Computed values

[RPBE] SrCu9Si4 [I4/mcm], (001) surface: RPBE ΔE_ads(*H) = -0.02 eV
[r2SCAN] rhombohedral La₂Hg₃O₆ [No. 167], (011̄2) slab: surface energy σ = 0.38 J m⁻²
[r2SCAN] tetragonal DyS₂ [No. 129], (111) slab: ΔE_ads of undissociated H₂ at the r²SCAN level = -0.17 eV
[r2SCAN] monoclinic Y₂HgO₄ [No. 12]: net magnetization = 0.00 μ_B/atom
[r2SCAN+U] monoclinic MgTi₁₁O₂₀ [No. 8]: calculated band gap = 0.74 eV
[r2SCAN+rVV10] brannerite-type ZnV₂O₆: density ρ = 4.51 g/cm^3, energy relative to competing phases = -13 meV per atom, atomisation energy per atom = 5.55 eV atom⁻¹ [expt.: ZnV2O6 (C2): density = 4.38 g/cm³ (single crystal, X-ray density)]
[HSE06] trigonal LiGeSbTe₃ [No. 156]: calculated smallest direct gap = 1.19 eV, calculated Eg (with SOC) = 0.64 eV
[r2SCAN] SrPt4Si4 [I422]: E_f = -0.87 eV atom⁻¹
[r2SCAN+U] angelellite (Fe4O3(AsO4)2) [P-1]: calculated band gap = 2.40 eV
[r2SCAN+rVV10] trigonal CaLa₂In₃ [No. 164]: bulk modulus K = 49 GPa
[r2SCAN0] cubic Ba₁₆O₁₅F [No. 229]: calculated band gap = 0.00 eV
[r2SCAN, against HSE06's band edges] rhombohedral MgB₉N [No. 166], Cu_Mg center: acceptor ionisation energy (EA − EV) = 0.63 eV, deepest defect energy level (above the VBM or below the CBM, whichever is closer) = 0.63 eV, photon energy ħω_max at the maximum of the defect emission band = 1.43 eV, classical capture barrier = 1.68 eV
[r2SCAN+rVV10] monoclinic SiTeS [No. 14]: density ρ = 3.57 g/cm^3, energy relative to competing phases = 28 meV per atom, atomisation energy per atom = 3.86 eV atom⁻¹
[r2SCAN] orthorhombic Li₂C₂ [No. 71]: E_f = -0.08 eV atom⁻¹ [expt.: formation enthalpy = -14.2 kcal/mol, or -0.154 eV/atom (orthorhombic)]
[r2SCAN] Ta3O8 [Pmc21], (101) surface: surface energy σ = 0.73 J m⁻²
[optB86b-vdW] GeS [Cmcm]: net magnetization = 0.00 μ_B/atom
[r2SCAN] KMgAs [P4/nmm]: minimum swap energy ΔE_swap over pairs of unlike atoms = 3.53 eV
[HSEsol] monoclinic Sr₈Ca₁₅MnSb₁₆ [No. 8]: atomic volume = 35.0 Å3/atom
[a learned potential (on structures that it relaxed and DFT didn't)] orthorhombic Ca₅Sn₂ [No. 66], ion: Ca, by: vacancy, directions: 1: ML-potential V_Ca hopping barrier E_mig for the easiest percolating pathway = 0.51 eV
[r2SCAN] monoclinic TbSe₂ [No. 14] (remark: 4f levels left out): calculated band gap = 0.23 eV
[learned potential, on a structure that it relaxed and DFT didn't] cubic Co₂GeO₄ [No. 227], (100) slab: COOH adsorption energy from a machine learning potential (structure relaxed with that potential, not DFT) = -0.80 eV, HCOO adsorption energy from a machine learning potential (structure relaxed with that potential, not DFT) = -1.30 eV, E_ads(COOH) − E_ads(HCOO) (MLIP energies, MLIP-relaxed geometry, no DFT relaxation) = 0.51 eV
[r2SCAN] monoclinic Y₈Sc₂₃RuO₄₈ [No. 3] (remark: the magnetic order is undecided): net magnetization = 0.01 μ_B/atom
[HSE06+D3] trigonal BiTeBr [No. 156]: atomic volume = 32.9 Å3/atom
[HSE06] stannite CuZn2InS4 [I-42m]: calculated smallest direct gap = 2.09 eV
[BEEF-vdW, on RPBE's structures] tetragonal AuInTe₂ [No. 121], (001) slab (remark: relaxed again to a c axis 10% longer than its try's): energy of adsorption Ead of hydrogen at the BEEF-vdW level = 1.39 eV
[r2SCAN+rVV10] rock-salt YSb [Fm-3m]: net magnetization = 0.00 μ_B/atom
[PET-MAD, by classical dynamics at 300 K] monoclinic CuTaO₃ [No. 12], temperature: 1600: linear thermal expansivity at 300 K by molecular dynamics using a universal machine-learned force field = 1.3 ppm/°C
[r2SCAN] hexagonal Ni₂SbTe [No. 187]: E_f = -0.20 eV atom⁻¹
[r2SCAN] monoclinic Ca₈Nb₈O₂₄N [No. 6], NM calculation: calculated band gap = 0.00 eV
[r2SCAN] rhombohedral Dy₃Se₂ [No. 166], (011̄5) slab (remark: on (01−15), next to Dy): r²SCAN co-adsorption energy of adjacent H₂ fragments = -2.15 eV
[r2SCAN] orthorhombic V₆Si₅ [No. 72], (101) slab: work function Φ = 4.28 eV
[HSE06] orthorhombic Lu₂ZrO₅ [No. 63]: calculated band gap = 5.80 eV